First-principles data

We ran DFT (PBEsol) on Ti5Co3 (P4/mmm) and found that its E_form is -0.3 eV/atom.

When Hf2MnFe3 (R-3m) is calculated with mBEEF, the DOS near EF (about ±0.2 eV) is 0.473 states/eV per atom, the degree of spin polarisation around EF is 18.21 % and the maximum local spin moment is 2.857 μ_B.